Computed values

Crystal	Space group	Case	Functional	Calculated band gap [eV]
PtTiNb2S8	No. 156	-	HSE12s+SOC	0.0
SrNiAuZn	No. 160	-	HSE12	0.0
MgAs2O6	No. 162	under uniaxial strain of -2.4% in the [11-20] direction	DD-r2SCANH	7.3
Cd7ZnS8	P3m1	-	HSE06	2.2
HfNbN2	No. 164	periodic 2/2 multilayer	rVV10	0.0
Lu2O2Te	P-3m1	-0.5% biaxial strain in the (10-10) plane	DD-RSH-CAM+SOC	1.0
Mg6Zr2NbPb3	C2/m	-	r2SCAN+rVV10	0.0
ordered Ta0.5Nb0.5Ru3	No. 123	-	HSE06	0.0
Ba2AlSbO6	No. 225	-	GGA-PBEsol	1.6
W2TaMo3	No. 10	in the Ti2TaMo3 lattice	HSE06	0.0
ordered Sc0.25In0.25Al0.5N	No. 115	P = 10 GPa	r2SCAN+rVV10	2.6
TaAsO	P21/c	-	GGA-PBEsol	0.0